Compound & Space group & Case & Method & Result \\
\hline
Sn5S3SeTe & R3m & - & HSE06 & theoretical minimum direct band gap 0.354 eV \\
Li4UO5 & I4/m & +1.5% biaxial strain in the (001) plane & N12 & lowest zone-center optical phonon frequency (negative if imaginary) 145.6 cm^-1; ⟨ε$_{∞}$⟩ 4.185; direction-averaged n(0) 2.046; birefringence (n$_{e}$ − n$_{o}$) 0.085 \\